Task: estimate the rev-vdW-DF2 result for CCHC* → CHC* + C* on Ir(211) (remark: this method missed its lab check).
Answer: Ea from the adsorbed reactant 1.23 eV

Task: estimate the optB88-vdW//rev-vdW-DF2 result for CCO(ads) → C2(ads) + O(ads) on the Mo(321) surface (remark: the same calculation in rev-vdW-DF2 missed its lab check).
Answer: Ea from the adsorbed reactant 0.26 eV

Task: estimate the rev-vdW-DF2 result for CNH2(ads) → CNH(ads) + H(ads) on the Co(0001) surface (remark: this method missed its lab check).
Answer: Ea from the adsorbed reactant 1.20 eV

Q: What does RPBE//rev-vdW-DF2 give for the surface reaction TiI2_ads → TiI_ads + I_ads on C54-type TiSi2(131) terminated by both Si and Ti atoms (axis convention a < b < c)?
A: The Ea from the adsorbed reactant is 0.76 eV.